First-principles data

At the ωB97X-D3(BJ) level, gaseous MoO(NH2)2 (name: diamidooxomolybdenum) (remark: a ground state's spin is unsure) shows a Mo-O distance of 1.651 Å, a Mo-N distance (center to ligand) of 1.927 Å, a N-Mo-N angle of 126 degrees and a N-Mo-O angle of 117 degrees.
At the r2SCAN+rVV10 level, the reaction Si-F + HCl → Si-Cl + HF of one molecule with one Si-F bond in 7 at.% F-doped silica glass (SiOF) modeled as Si36F8O68 (at one 1.58 Å bond picked for a low product, with the attacked Si bonded to 1 F and 3 O, and the leaving F to 1 Si, in the product) (remark: the glass is a bond-switching model) shows a distance from the attacked Si to the molecule's Cl of 2.02 Å.